Computed values

formula	system	theory	remark	O K-edge absorption onset at a cross section of 0.25 Mb [eV]	intensity-weighted mean energy of the O K-edge absorption (528–548 eV) [eV]	O K-edge XAS peak position (1st of 4 peaks) [eV]	energy of the 2nd of 4 maxima in the oxygen K-edge X-ray absorption spectrum [eV]	oxygen K-edge NEXAFS peak position (3rd peak out of 4) [eV]	energy of the 4th of 4 peaks in the oxygen K-edge X-ray absorption spectrum [eV]
amorphous InGaZnO4 of low density (5.24 g/cm³)	O atom (neighbours In at 2.07 Å (which has 5 O), In at 2.11 Å (5 O), In at 2.12 Å (6 O)), defect-free, quenched sample 1, 1 eV broadening, energy scale calibrated to ZnO's measured peak	LAK with a full core hole on r2SCAN geometries	such values missed their lab check; a learned potential made the glass	531.21	538.29	532.8	534.6	538.6	543.6